1. the gas-phase oxidative addition Rh(acac)(cod) + SiH2Cl2 → Rh(SiH2Cl)(acac)(cod)Cl, acac: acetylacetonate, cod: 1,5-cyclooctadiene: ωB97X-D3(BJ) (remark: a species has a lower, rearranged form) Hirshfeld charge on the Rh in the product 0.40 e
2. interstitial H near the pseudomorphic Al₀.₅Ga₀.₅N/GaN(0001) interface, 6.3 Å from interface 1 toward the Al₀.₅Ga₀.₅N interior, Ga-face ((0001)) GaN abutting Al₀.₅Ga₀.₅N, relaxed to 1 Ga + 1 N bonds at charge +1 and to 2 Al + 1 Ga bonds at charge -1: HSE (remark: one site in one model; one charge is only metastable; the H stays a proton, with its electrons on the stack's own atoms; this method missed its lab check; includes rebonding) vertical level above valence band of GaN (charge 0 to +1) 2.48 eV, relaxation energy after the vertical transition (charge 0 to +1) 1.20 eV, mass-weighted displacement ΔQ between the charge states (+1/0) 7.1 amu^½ Å
3. InGaZnO4 (R3m) with Pb on 6.25% of the Ga sites (7.7×10²⁰ cm⁻³), crystal with Ga and Zn in separate layers, periodic array of neutral dopants, at the undoped r2SCAN lattice, no spin-orbit coupling: LAK on r2SCAN geometries (remark: not checked against measurements) computed mean energy of the majority-spin impurity band in the gap (above the valence band edge) 1.36 eV, computed bottom of the majority-spin impurity band in the gap (above the valence band edge) 1.13 eV, computed top of the majority-spin impurity band in the gap (above the valence band edge) 1.41 eV, filling of the majority-spin impurity band in the gap 100 %, share on Pb of the majority-spin impurity band in the gap 33 %, share on Pb's neighbors of the majority-spin impurity band in the gap 47 %
4. beta-gallium sesquioxide, Cᵢ, charge +1, spin 1/2, about C1 symmetry, nucleus: O with 1 C at 1.34 Å and 2 Ga at 1.93 to 2.05 Å, 1.34 Å from the atom with the most spin: r2SCAN on HSE06 geometries (remark: this charge is never the stable one; in a test radical the isotropic part was over 25% off the all-electron value) isotropic ¹⁷O hyperfine coupling a -16.6 MHz, axial ¹⁷O hyperfine coupling b (A∥ = a + 2b) -13.3 MHz
5. MFM capacitor of tetragonal (P4mm) PbZr₀.₅Ti₀.₅O₃ (001) with its Ir-terminated IrAl(001) top and bottom electrodes shorted, 17 cation planes thick, ending in (Zr,Ti)O2, ordered alloy, CsCl-type IrAl strained to fit the film, abrupt single-domain model, planes counted from the interface that the polarization points away from: r2SCAN+rVV10 (remark: not checked against measurements; the electrode is strained by up to 5.7%) mean cation Bader charge in cation plane 13 2.46 e, mean cation Bader charge in cation plane 14 1.40 e, mean cation Bader charge in cation plane 15 2.46 e, mean cation Bader charge in cation plane 16 1.40 e, mean cation Bader charge in cation plane 17 2.17 e
6. Al₄Sb₃As (space group P4̄3m, #215), Pᵢ, alloy with ordered site occupancies: r2SCAN+rVV10 Bader charge of the P atom (defect charge +1) -1.24 e, Bader charge of the P atom (defect charge -1) -1.62 e
7. aqueous [Ti(NH₃)(H₂O)₆] complex with a net charge of +4, capped trigonal prismatic, singlet: ωB97M-V/SMD//B3LYP-D4 with no outer waters Wiberg bond order from Ti to ammonia 0.59, lowest Wiberg bond order from Ti to water 0.42, highest Wiberg bond order from Ti to water 0.56
8. bixbyite In2O3 (space group Ia-3), Ru on In's site, on the In site with 6 O neighbours at a mean 2.18 Å, net spin 2 μB at charge +1 and 1 μB at charge 0: r²SCAN (remark: one charge would lose its carrier to a band; from an extrapolated curve; such values missed their lab check) relaxation energy (charge 0, from the geometry of charge +1) 0.51 eV, Huang Rhys factor (charge 0, from the geometry of charge +1) 9.8
9. parallel bilayer of MoGe2N4 in AbBcBbA AbBcBbA stacking, registry given bottom first, anions in caps: r2SCAN+rVV10 (remark: not checked against measurements) energy relative to AbBcBbA BcCaCcB stacking 83.04 meV per unit cell, interlayer spacing between the facing atomic planes 3.431 Å
10. FeF3(01-12) at its fivefold site, reaction FeBr* + 2 F* → Fe vacancy + FeF2Br(g) at a top Fe atom (originally bonded to 5 F), 1.33 nm² cell: rev-vdW-DF2//r2SCAN+rVV10 (remark: not checked against measurements; a state may be metastable) desorption energy of the etch product 3.67 eV
11. otherwise bare GaAs(110) with its in-plane lattice constants changed by −1.5%, reaction H* + H* → H2(g) (recombinative desorption) at two bonded surface atoms (Ga-H and As-H), 1.31 nm² surface cell: transition-state theory on r2SCAN+rVV10 (remark: this method missed its lab check on barriers; a higher saddle may lie on the way) log10 of the rate constant of crossing the barrier in s⁻¹ (400 °C) 3.5, log10 of the rate constant of crossing the barrier in s⁻¹ (550 °C) 5.2, log10 of the rate constant of crossing the barrier in s⁻¹ (700 °C) 6.5
12. reaction Rh(EtCp)(chd)* → Rh(chd)* + (EtCp)* on Rh(111) precovered with 7.6 O per nm², 1.57 nm² cell, chd: 1,3-cyclohexadiene: r2SCAN+rVV10//rev-vdW-DF2 (remark: the same calculation in rev-vdW-DF2 missed its lab check on clean surfaces' barriers; the energy of spin polarization is rev-vdW-DF2's; the layer rearranges into a lower form than its reference; includes a transfer of charge that depends on the cell, and is probably overstated; the layer has a lower arrangement that the search missed; counts from the reactant's rearranged layer; the top may be too high, as its layer is in a higher form than the reactant's; the search may have missed a lower arrangement of the layer; DFT didn't follow the whole path; the slab's lower magnetic state isn't used) activation barrier from the adsorbed reactant 1.15 eV
13. the aqueous half-reaction [WOF4(H2O)]⁻ + H⁺ + e⁻ ⇌ [WF4(OH)(H2O)]⁻: ωB97M-V/SMD//B3LYP-D4 with 12 explicit outer waters (remark: the method's mean absolute error on like measurements is 0.19 V) standard reduction potential vs SHE -0.66 V
14. aqueous Si–Si hydrolysis of the silicon model cluster Si(SiH₃)F₂–SiH₃, model with 2 extra explicit waters, reacting associatively in pure water: r2SCAN-D4/SMD//B3LYP-D4 (remark: this method missed its lab check; the change with temperature is unreliable) log10 of the Eyring rate per bond in s⁻¹ (80 °C, in pure water) -1.2, log10 of the Eyring rate per bond in s⁻¹ (160 °C, in pure water) -0.2
15. nitrogen substituting for oxygen near the interface of amorphous HfO₂ on amorphous InGa₃Zn₂O₈, 0.6 Å from interface 1 in a-InGa₃Zn₂O₈, coordinated by 1 Ga, 1 Hf and 1 Zn: HISS (remark: one site in one model; the glass itself may hold the carrier; includes a wider rearrangement of the stack; not converged with the cell's size; the same calculation in HSE06 missed its lab check) transition level above valence band of amorphous InGa3Zn2O8 (+3/+2) 2.92 eV, transition level above valence band of amorphous InGa3Zn2O8 (+2/+1) 3.36 eV, transition level above valence band of amorphous InGa3Zn2O8 (+1/-1) 3.29 eV
16. β-Si₃N₄(0001) with NH₂ at 6.0 × 10¹⁴ cm⁻² and NH at 6.0 × 10¹⁴ cm⁻², reaction N-InMe(NH2)* + NH3 → N-In(NH2)2* + CH4 (co-reactant's ligand exchange; following N-H* + InMe3 → N-InMe2* + CH4 and then N-InMe2* + NH3 → N-InMe(NH2)* + CH4; the grafted In is bonded to one N and two NH2 of the surface), 1.50 nm² supercell: transition-state theory on rev-vdW-DF2//r2SCAN+rVV10 (remark: r2SCAN+rVV10 missed its lab check on barriers) log10 of the rate of crossing the barrier in s⁻¹ (from the gas at 1 Torr, per free site, 100 °C) -12.4, log10 of the rate of crossing the barrier in s⁻¹ (from the gas at 1 Torr, per free site, 200 °C) -9.3, log10 of the rate of crossing the barrier in s⁻¹ (from the gas at 1 Torr, per free site, 300 °C) -7.2, log10 of the rate of crossing the barrier in s⁻¹ (from the gas at 1 Torr, per free site, 400 °C) -5.7, log10 of the rate constant of crossing the barrier in s⁻¹ (from the adsorbed state, 100 °C) -6.6, log10 of the rate constant of crossing the barrier in s⁻¹ (from the adsorbed state, 200 °C) -2.6